DFT results

r²SCAN predicts that Ca3HgF8 [Pm-3m] has an effective mass of electrons of 0.69 m₀.
DFT-LDA predicts that AgPtY₂ [Amm2] has a calculated band gap of 0.0 eV.
r²SCAN+D3(BJ) gives CdPbBr₂I₂ [C2/m] (+3.38% shear strain between [010] and [001]) a calculated band gap of 2.9 eV.
M08-HX gives CdZn4Se4Te [R3m] (-1.6% biaxial strain in the (11-20) plane) a calculated band gap of 3.2 eV.
SevenNet-0+D3(BJ) (machine-learned potential) predicts that In6N5As [P31m] has a mean atomic volume of 17 Å³/atom.
GGA-PBEsol predicts that Cd₃SbBrCl₂ [Pm] has an E_f of -0.6 eV atom⁻¹.
r²SCAN predicts that CoYLa [Immm] (+1.6% uniaxial strain along [100]) has a mean atomic volume of 26 Å³/atom.
optB88-vdW predicts that ordered Hf₀.₅Zr₁.₅Pt [P4mm] has an E_f of -0.8 eV atom⁻¹.
GGA-PBEsol gives Ti₅SiMo₂Ru₄ [I4/mmm] an aggregate compressional wave velocity V_P of 6.464 km s⁻¹, a polycrystalline transverse sound velocity of 3.378 km s⁻¹ and a Debye temperature from elastic constants of 464.9 K.
r²SCAN gives ordered Mg₂NBr₀.₅I₀.₅ [R3̄m] a theoretical density of 4.206 g/cm^3, a mean nearest-neighbor separation of 2.406 Å, a length of lattice vector a of 3.441 Å, a lattice parameter c of 38.34 Å and an average nearest-neighbor distance at the 3-coordinate Mg site of 2.217 Å.
PBEsol+D3 gives ordered AlP₀.₆As₀.₄ [Imm2] (remark: doubtful) an effective mass of electrons of 0.32 m₀.
HSE predicts that CoAuP [F4̄3m] has a mean atomic volume of 16 Å³/atom.
HSE gives NbMo4Pt2Ru [P-4m2] a mean atomic volume of 15 Å³/atom.
DFT-LDA gives MoTiSSe₃ [P3m1] a stiffness matrix element C33 of 51.66 GPa, a stiffness matrix element C44 of 9.70 GPa and a Hill-averaged Poisson ratio of 0.282.
rev-vdW-DF2 gives AlAuZr [F4̄3m] a mean atomic volume of 21 Å³/atom.
r²SCAN+D3(BJ) gives layered perovskite Ta₂SrK₂O₇ an E_f of -3.0 eV atom⁻¹.
r²SCAN gives Mg₄Hg₂SeTe₅ [P3m1] (-0.8% uniaxial strain along [11-20]) a length of lattice vector a of 4.560 Å, a lattice parameter c of 22.26 Å, a theoretical density of 5.065 g/cm^3, a mean nearest-neighbor separation of 2.752 Å, a shortest Te–neighbor distance in the first coordination shell of 2.780 Å and a first-shell Te bond distance (max.) of 2.843 Å.
PET-OMAD-S (machine-learned potential) predicts that Ga₁₁Al [Cm] has a bulk elastic modulus of 49 GPa.
HSE predicts that L12-ordered NiPt₃ (+2.25% shear strain between [110] and [001]) has a net magnetization of 0.5 Bohr magnetons per atom.
rVV10 gives ordered GaI₀.₅Br₁.₅ [Cm] a mean nearest-neighbour distance of I of 2.552 Å and a mean nearest-neighbour distance of Br of 2.471 Å.
GGA-PBEsol predicts that SrRhGa [P4/nmm] (+1.5% biaxial strain in the (001) plane, other dimensions held) (remark: without LO-TO splitting) has a maximum zone-center phonon frequency (no LO-TO splitting) of 223 1/cm.
HSE gives YScIn2N4 [R-3m] (at 5 GPa) a calculated band gap of 3.1 eV.
QSGW gives SnCaF₆ [P312] (at 4 GPa) a calculated E_g^dir of 12.01 eV.
PBEsol+DMFT gives Tl₂VF₄ [I4/mmm] a largest paramagnetic-state d-shell local moment at long times of 2.953 μB and a maximum instantaneous local moment of a d shell of 3.000 μB.